Simulation summary

Task: estimate the DFT (r2SCAN) result for ScTi5N6 (space group C2/m, monoclinic).
Answer: bulk modulus B_0 281 GPa